{"compound": "RuY3(100)", "space_group": "No. 62", "system": "10.8 Å thick", "method": "GGA-PBEsol", "E_vac − EF [eV]": 2.83}
{"compound": "MgCu2-type W2Zr", "system": "Nb(W), sublattice concentration 1/16", "method": "optB88-vdW", "density of states N(E) averaged over approximately EF ± 0.4 eV [states/eV per atom]": 0.552}
{"compound": "AlGa4InN6", "space_group": "No. 156", "system": "neutral Al(Ga) (site 1 of 4), relative to the pure elements, supercell of 36 atoms", "method": "GGA-PBE", "remark": "doubtful: it includes the strain energy of another functional's geometry", "energy of formation [eV]": -1.96}
{"compound": "diamond-cubic Ge(110)", "system": "hydrogen-terminated film, 6.1 Å thick", "method": "GGA-PBE", "calculated minimum direct band gap [eV]": 1.519}